DFT results

monoclinic LiC2O2 [C2/m, monoclinic] by evGW0@r2SCAN → computed bandgap 5.44 eV
orthorhombic Ag2CdSnSe2Te2 [Fmm2, orthorhombic] by HSE06 → computed bandgap 0.42 eV